* amorphous InGaZnO4 (cooled at 3 K/ps), O atom (of those within 4 Å) whose 1s level changes most at an O vacancy (charge +2): r²SCAN with a full core hole (remark: such values missed their lab check; a learned potential made the glass; some sites aren't minima in HSE06; some sites include a lasting rearrangement of the glass) O K-edge XANES centroid energy (max. of 38 sites, range 528–548 eV, broadening 1 eV, calibrated to the expt. ZnO peak) 539.12 eV, 1σ(E_centroid) for O K-edge XAS over 38 sites 0.30 eV, E_centroid (O K-edge XAS, 528–548 eV, 1 eV broadening, calibrated to expt. ZnO peak, avg. of the 4 sites bonded to 2 In + 2 Ga) 538.72 eV, O K-edge XAS centroid (528–548 eV, 1 eV broadening, calibrated to the measured ZnO peak, averaged over the 5 O sites bonded to 2 In, 1 Ga and 1 Zn) 538.38 eV, center of gravity of the O K-edge absorption from 528 to 548 eV (mean of the 3 sites coordinated to 3 In, 1 eV broadening, energy scale calibrated to the measured ZnO peak) 538.04 eV, O K-edge XAS centroid (528–548 eV, 1 eV broadening, calibrated to the measured ZnO peak, averaged over the 3 O sites bonded to 1 In, 2 Ga and 1 Zn) 538.62 eV